r2SCAN predicts that Hf at the Σ13 (320)[001] STGB in fcc Cu (Cu substitutional site, 1.3 Å off the boundary plane, 1 solute/0.69 nm²) (remark: this method missed its lab check) has a ΔE_seg (bulk Cu substitutional reference, negative = exothermic segregation) of -0.25 eV.